| Crystal | Space group | Case | Theory | Remark | Result |
|---|---|---|---|---|---|
| lithium monophosphide | No. 14 | Te$_{P}$ (4-fold site), 1 in 32 | r²SCAN+D3(BJ) | - | net μ$_{spin}$ per cell 1 μ_B; highest spin moment of any atom 0.235 μ_B |
| β-PbO | Pbcm | Na substituting for Pb, 1 in 16 | DFT (PBEsol) | doubtful: the moment doesn't fit the electron count, so bands are partly filled on this k-mesh | net μ$_{spin}$ per cell 0.620 μ_B; highest spin moment of any atom 0.073 μ_B |
| ZnCd$_4$Mg$_3$O$_8$ | No. 25 | neutral V$_{Mg}$ (site 2 of 2), 32-atom cell | r²SCAN+D3(BJ)-ATM | - | net μ$_{spin}$ per cell 1.996 μ_B; highest spin moment of any atom 0.229 μ_B |
| LiNbO3-type ZnTiO3 | R3c | Mg substituting for Ti, 25% Mg | PBEsol+SOC | - | net μ$_{spin}$ per cell 1.997 μ_B; highest spin moment of any atom 0.330 μ_B; maximum absolute m$_{orb}$ over all atomic sites 0.009 μ_B |
| PbSrBa$_2$Se$_4$ | No. 10 | neutral V$_{Ba}$ (site 2 of 2), 32-atom cell | SOGGA | doubtful | net μ$_{spin}$ per cell 0.244 μ_B; highest spin moment of any atom 0.020 μ_B |
| Cu$_2$UBa$_2$Se$_5$ | No. 12 | P$_{Se}$ (site 3 of 3), 1 in 15 | r2SCAN meta-GGA | - | net μ$_{spin}$ per cell 5 μ_B; highest spin moment of any atom 2.050 μ_B |
| BiRh$_2$Ba$_3$O$_9$ | No. 164 | neutral Bi$_{i}$, 30-atom cell | DFT (PBEsol) | doubtful: the moment doesn't fit the electron count, so bands are partly filled on this k-mesh | net μ$_{spin}$ per cell 2.866 μ_B; highest spin moment of any atom 0.713 μ_B |
| MoTa$_2$ZrS$_8$ | No. 25 | neutral V$_{Ta}$ (site 2 of 2), 24-atom cell | HISS | doubtful: the cell, or its vacuum, may be too small for this result | net μ$_{spin}$ per cell 3.001 μ_B; highest spin moment of any atom 1.017 μ_B |
| magnesium germanium phosphide | No. 122 | Ag$_{Mg}$, 6.25% Ag | DFT (PBEsol) | doubtful: the moment doesn't fit the electron count, so bands are partly filled on this k-mesh | net μ$_{spin}$ per cell 0.746 μ_B; highest spin moment of any atom 0.087 μ_B |
| post-perovskite magnesium metagermanate | No. 63 | Ta$_{Mg}$, 1 in 6 | LAK | doubtful | net μ$_{spin}$ per cell 0.000 μ_B; highest spin moment of any atom 0.000 μ_B |
| Zr$_3$Al$_2$Zn$_3$N$_8$ | No. 8 | C$_{N}$ (site 5 of 6), 1 in 16 | r2SCAN meta-GGA | - | net μ$_{spin}$ per cell 1 μ_B; highest spin moment of any atom 0.417 μ_B |
| alpha-Ga4GeO8 | C2/m | Hg substituting for Ga (6-fold site), 1 in 8 | DFT (PBEsol) | doubtful | net μ$_{spin}$ per cell 0.500 μ_B; highest spin moment of any atom 0.127 μ_B |
| scheelite-type barium tungstate | No. 88 | Ce$_{W}$, 1 in 4 | TASK | - | net μ$_{spin}$ per cell 1.999 μ_B; highest spin moment of any atom 0.431 μ_B |
| Ga$_6$P$_2$As$_3$Sb | No. 25 | neutral V$_{P}$, 24-atom cell | r²SCAN+D3(BJ) | doubtful | net μ$_{spin}$ per cell 0.111 μ_B; highest spin moment of any atom 0.012 μ_B |
| stannite HgCu$_2$GeS$_4$ | No. 121 | Ni$_{Hg}$, 1 in 4 | HSE06 hybrid DFT | doubtful | net μ$_{spin}$ per cell 2 μ_B |
| Hg8STe7 | Fmm2 | V substituting for Hg (site 2 of 4), 1 in 16 | B3LYP | doubtful: the moment doesn't fit the electron count, so bands are partly filled on this k-mesh | net μ$_{spin}$ per cell 2 μ_B; highest spin moment of any atom 2.153 μ_B |